Calculated properties

With DFT (PBEsol), we obtain for TaZrSrBaO₆ (P4₂/mmc, No. 131) a V/N of 13.8 Å³/atom.

Calculations on NaCaIrH6 (P4/nmm) with HSEsol (remark: doubtful: it includes the strain energy of another functional's geometry) yield an energy difference ΔE with respect to the F4̄3m ordered configuration of 6.874 meV atom⁻¹.

With DFT (PBEsol), we obtain for Al₂ZnTa (P4/mmm, No. 123) a softest optical mode frequency at q = 0 (negative if unstable) of 138.8 cm-1.

Calculations on AuPd₂Pt (P4/mmm, No. 123) (+3% biaxial strain in the (001) plane, other dimensions held) with WC yield an average DOS within approximately ±0.2 eV of the Fermi level of 1.644 states/eV per atom and a mean Fermi velocity ⟨v_F⟩ of 2.397 10⁵ m/s.

With DFT (PBEsol), we obtain for Sr₃AsClBr₂ (P4/mmm, No. 123) (-1% biaxial strain in the (001) plane) an electron effective mass m* of 0.37 m₀.

With EAM (force field), we obtain for Cu₃Zr₅ (P4/mmm, No. 123) a bulk modulus K of 97 GPa.

With hybrid DFT (HSE06), we obtain for VAuO₃ (R3̄, No. 148) a crystallographic density D_x of 7.995 g/cm3, a ⟨d_NN⟩ of 1.862 Å, a lattice parameter a of 4.968 Å, a c lattice constant of 17.25 Å and an avg. NN distance at the Au site (6 neighbors) of 2.532 Å.

With DFT (PBEsol), we obtain for MgZrCoIn (F-43m) a V/N of 16.6 Å³/atom.

Calculations on CuO (P4₂/mmc, No. 131) with r²SCAN-L yield an average DOS within approximately ±0.2 eV of the Fermi level of 0.556 states/eV per atom and a mean Fermi velocity ⟨v_F⟩ of 2.955 10⁵ m/s.

Calculations on NiCo₂Ru (Cm, No. 8) with DFT (PBEsol) yield a minimum first-shell distance around Ru of 2.494 Å and a maximum first-shell Ru–neighbour separation r_max of 2.541 Å.

With DFT (LDA), we obtain for CO₂ (Pbcn, No. 60) (at 4 GPa) (remark: doubtful) a hole effective mass m_h* harmonically averaged over directions of 2.321 m₀.

With hybrid DFT (HSE06), we obtain for Ru₃Ir₃W₂ (P3̄m1, No. 164) a bulk modulus K of 382 GPa.

Calculations on Ru₈Co (I4/mmm, No. 139) with MACE-MPA-0 (machine-learned potential) yield a softest optical mode frequency at q = 0 (negative if unstable) of 132.9 cm-1.

Calculations on RuFe2ZnC (P4/mmm) (+1.2% uniaxial strain along [001]) with mBEEF yield a V/N of 11.6 Å³/atom.

With hybrid DFT (HSE06), we obtain for Al₂Ga₂NP₃ (P3m1, No. 156) (-1.5% uniaxial strain along [0001]) a V/N of 17.5 Å³/atom.

Calculations on Au₂ScYSi₂ (P3m1, No. 156) with MS-PBEl (remark: doubtful: the average over energy may be far from the value at the Fermi level itself, and can even change the other way) yield an average DOS within approximately ±0.2 eV of the Fermi level of 0.470 states/eV per atom.

Calculations on TiTa₂HfO₈ (P2/m, No. 10) with DFT (r2SCAN) yield a V/N of 11.8 Å³/atom.

With DFT (r2SCAN), we obtain for Ni12AlAgCu2 (P-1) (-1.5% biaxial strain in the (010) plane) a theoretical electronic band gap of 0.00 eV.

Calculations on TeAsBr (P3m1, No. 156) with rev-vdW-DF2 yield a C13 of 15.62 GPa, a C33 of 33.92 GPa, a C44 of 14.41 GPa and a Poisson's ratio from the Hill-averaged bulk and shear moduli of 0.247.

With PET-OMat-S (machine-learned potential), we obtain for Ga₂Ni₂PdRh (P4mm, No. 99) a Hill-averaged shear modulus G_H of 29.80 GPa, a Hill Young's modulus E_H of 84.16 GPa, a C11 of 173.7 GPa, a C12 of 157.1 GPa, a C13 of 136.0 GPa and a C33 of 237.3 GPa.

Calculations on SrNa₂Se₂ (P3̄m1, No. 164) (-2% biaxial strain in the (11-20) plane) with DFT (r2SCAN) yield an electron effective mass m* of 0.25 m₀.

Calculations on GaInCo₂Ir₂Hf₂ (P4̄m2, No. 115) with DFT (PBEsol) yield a R(589 nm) of 50.18 %, an index of refraction n for 589 nm light of 3.822, a k (589 nm) of 2.726, an index of refraction n for 193 nm light of 1.699 and a k (193 nm) of 2.297.

With MACE-MPA-0 (machine-learned potential), we obtain for PtTi₂Zr (Ama2, No. 40) (remark: without LO-TO splitting) a highest optical phonon frequency at Γ of 289 cm-1.

Calculations on ZnAc2O4 (I4/mmm) (+1% biaxial strain in the (001) plane, other dimensions held) with r²SCANh yield a theoretical direct band gap of 4.274 eV.

Calculations on Fe₂RuMo (P4/mmm, No. 123) with PBEsol+DMFT (remark: not the ground state) yield a max. long-lived d moment (PM state) of 0.662 Bohr magnetons, a maximum short-time (τ = 0) d-shell moment of 1.930 Bohr magnetons and a quasiparticle mass enhancement 1/Z of 1.725.

Calculations on SnRh₂Np₂ (P4/mbm, No. 127) with rVV10 yield a magnetic moment of 1.37 Bohr magnetons per atom.

With DFT (r2SCAN), we obtain for Li₃NaO₄ (P1̄, No. 2) (P-1 order with 56% unlike pairs) (remark: doubtful) a hole effective mass m_h* harmonically averaged over directions of 2.302 m₀.

Calculations on PbNb₆Ti (Amm2, No. 38) with MACE-MPA-0 (machine-learned potential) yield a formation energy per atom of 0.01 eV per atom.

Calculations on Ta₂PbO₂F₈ (P1̄, No. 2) with hybrid DFT (HSE06) yield a theoretical electronic band gap of 6.06 eV.

Calculations on C₁₄H₈S₂ (P2₁/c, No. 14) (at 8 GPa) with GW (G0W0@PBEsol) yield a theoretical direct band gap of 2.967 eV.

Calculations on PbGeTe6 (P4/mmm) (+2.4% biaxial strain in the (110) plane) with DFT (r2SCAN) (remark: doubtful) yield an energy relative to the unstrained structure of 5.349 meV atom⁻¹.

Calculations on PdCaPO₆ (P312, No. 149) (-2.4% biaxial strain in the (0001) plane) with DFT (r2SCAN) yield a strain component in the direction normal to (0001) of 2.413 %.